| compound | method | remark | result |
|---|---|---|---|
| Rh(001) on LiTaO3(10−10) (lithium niobate structure) | r2SCAN+rVV10 | - | spacing 1.67 Å |
| BPO4(100)/SiGe(110) interface | r2SCAN+rVV10 with HSE06 band edges | - | valence offset (film less substrate) -5.85 eV; conduction offset (film less substrate) 2.78 eV |
| P6/mmm AlB2(10-12) on P42/mnm MgSb2O6(001) | r2SCAN+rVV10 | this method failed a lab check: work of separation | work of separation 4.34 J/m² |
| Ni2Si(100)/ZnAl2S4(100) junction | r2SCAN+rVV10 | - | shortest distance across 2.19 Å; interface dipole -0.397 eV |